[r²SCAN] Heusler Ru2MnGa [Fm-3m]: maximum atomic magnetic moment μ_max = 3.02 Bohr magnetons, saturation magnetic polarisation J_s = 0.00 T, unsigned degree of spin polarisation at E_F = 0.00 %, energy gain of the FM state over the most stable alternative spin configuration = -47 meV per magnetic atom
[r²SCAN] Al2RhO5 [P21/c, #14] (remark: the magnetic order is undecided): total magnetic moment per atom = 0.10 μB/atom
[r²SCAN+rVV10] WMo2O7 [Cc, #9]: formation energy per atom = -2.17 eV/atom
[r²SCAN+U+rVV10] CoSbF6 [P-1, #2]: formation energy per atom = -2.40 eV/atom
[r²SCAN] Y4B [P21/m] (remark: the magnetic order is undecided): maximum atomic magnetic moment μ_max = 0.42 Bohr magnetons, saturation magnetic polarisation J_s = 0.12 T, unsigned degree of spin polarisation at E_F = 13 %, energy gain of the FM state over the most stable alternative spin configuration = 1 meV per magnetic atom
[r²SCAN] BaZnO [Cmcm, #63]: volumetric mass density = 5.90 g cm⁻³, energy relative to competing phases = 188 meV per atom, cohesive energy = 3.80 eV/atom, density of states at the Fermi level = 0.18 per eV per atom
[r²SCAN] Al6NbW2O9 [P-3, #147], spin-paired calculation: formation energy per atom = -2.62 eV/atom
[r²SCAN] Na2CBr [Immm, #71]: formation energy per atom = -0.75 eV/atom
[r²SCAN] tetragonal PdF2: total magnetic moment per atom = 0.00 μB/atom
[isotropic Eliashberg theory in PBEsol] Ti2Mn3Al [P63/mmc]: isotropic Migdal–Eliashberg critical temperature = 0.3 K
[r²SCAN+rVV10] BiGaZrO5 [P21/c]: formation energy per atom = -2.51 eV/atom
[r²SCAN] CaMn3Ge [C2]: volumetric mass density = 4.91 g cm⁻³, energy relative to competing phases = 241 meV per atom, cohesive energy = 3.26 eV/atom, density of states at the Fermi level = 0.48 per eV per atom
[r²SCAN+rVV10] HoMnPS [Pnma, #62]: volumetric mass density = 5.42 g cm⁻³, energy relative to competing phases = 63 meV per atom
[r²SCAN] Ta2Zn4N [P-6, #174]: formation energy per atom = -0.37 eV/atom
[r²SCAN+rVV10] RhTe2 [C2/m], no spin: volumetric mass density = 8.36 g cm⁻³, cohesive energy = 4.09 eV/atom, density of states at the Fermi level = 0.188 per eV per atom [measured: RhTe2 (pyrite, Pa-3): density 8.89 g/cm³ (polycrystal, X-ray density from lattice parameter)]
[r²SCAN+rVV10] CdSn2 [R-3m]: formation energy per atom = 0.24 eV/atom
[r²SCAN+rVV10] AgC2Sb [P1, #1]: volumetric mass density = 6.31 g cm⁻³, energy relative to competing phases = 42 meV per atom, cohesive energy = 5.30 eV/atom, density of states at the Fermi level = 0.17 per eV per atom
[r²SCAN+rVV10] BiZn2RhO5 [Cmmm, #65]: formation energy per atom = -1.28 eV/atom
[r²SCAN+DMFT at 600 K with a fixed double counting, paramagnetic] LuVGe [I4/mmm, #139], double counting: fixed, bands: r2scan, kelvin: 600: theoretical paramagnetic-phase band gap from dynamical mean-field theory = 0.0 eV, max. long-lived local moment m_z (DMFT, PM phase) = 0.90 Bohr magnetons, largest single-axis instantaneous local moment from dynamical mean-field theory = 2.05 Bohr magnetons
[r²SCANh] GaAlO3 [Pna21]: atomic volume = 9.4 Å^3/atom
[r²SCAN] RuSi3 [P-1, #2]: formation energy per atom = -0.31 eV/atom
[r²SCAN] Li2SrCr2Se5 [P3m1] (remark: the magnetic order is undecided): total magnetic moment per atom = 0.60 μB/atom
[r²SCAN] BaPrZnSbO6 [R3, #146] (remark: 4f levels left out): theoretical energy band gap = 2.92 eV
[the learned potential PET-MAD, at its own relaxed structure and not DFT's] BaBi [C2/m, #12]: volume after relaxation with a machine learning potential = 42.31 Å^3/atom, formation energy from a machine learning potential at its own optimized geometries = -1.073 eV/atom, formation energy with respect to competing phases, with relaxations and energies from the same ML interatomic potential = 49 meV per atom